First-principles data

The reaction InMe3 → InMe2* + Me* (dissociative adsorption) on bare (001) surface of monoclinic WO3 (surface cell area 1.08 nm²) was studied in r2SCAN+rVV10, where its length of the newly formed In-O bond in the product equals 2.44 Å and its length of the newly formed C-W bond in the product equals 2.21 Å.